{"compound": "cubic Ga3InSb4", "space_group": "P-43m", "method": "DFT (r2SCAN)", "crystallographic density D_x [g cm⁻³]": 5.54, "decomposition energy (negative if stable) [meV atom⁻¹]": 15, "cohesive energy per atom [eV per atom]": 2.86}
{"compound": "rhombohedral BiGe2InTe6", "space_group": "R3", "method": "hybrid DFT (HSE06)", "calculated smallest direct gap [eV]": 1.59}